Calculated properties

Calculations on N at the Σ5 (310)[001] symmetric tilt grain boundary of Cu (fcc) (interstitial occupancy, solute areal density of 1.24×10¹⁴ cm⁻²) with DFT-r2SCAN yield a smallest distance between an nitrogen atom and any copper atom of 1.95 angstrom, a QTAIM (Bader) atomic charge of the N solute of -1.26 e and a Δδn (normal expansion, relative to clean GB) of 0.09 angstrom.